DFT results

Within r²SCAN on HSE06 geometries, the (Si_Ga–O_P) defect complex in 3C-GaP (charge +1, spin 1/2, about Cs symmetry, nucleus: P with 4 Ga at 2.33 to 2.37 Å, 2.33 Å from the atom with the most spin, mean of 2 alike) (remark: this charge is never the stable one; the isotropic part lacks core polarization) is found to have a ³¹P isotropic hyperfine interaction a_iso of 54.7 MHz and an axial hyperfine parameter b of phosphorus-31 (with A∥ = a + 2b) of 10.6 MHz.